| Formula | Space group | Theory | Result |
|---|---|---|---|
| orthorhombic PdCuZn2 | Pmmn | r²SCAN | nearest neighbours (Cu–Zn) 2.61 Å; nearest neighbours (Pd–Zn) 2.62 Å |
| hexagonal La5B3O13 | P63/m | r²SCAN | nearest neighbours (B–O) 1.47 Å; nearest neighbours (La–O) 2.28 Å |
| monoclinic ZrTa8Nb2 | C2/m | r²SCAN | nearest neighbours (Ta–Nb) 2.81 Å; nearest neighbours (Ta–Ta) 2.82 Å; nearest neighbours (Zr–Ta) 2.96 Å |
| vacancy-ordered double perovskite Cs2CrI6 | Fm-3m | r2SCAN+U+rVV10 | nearest neighbours (Cr–I) 2.74 Å; nearest neighbours (Cs–I) 4.00 Å |